Calculations on Au on Ge's site in zinc-blende GeSi [F-43m] (ordered model, charge +1) with DFT (PBEsol) (remark: rough, as its electronic state depends on the k-points) yield a d(Au–Si) for the 4 closest Si atoms of 2.40 angstrom.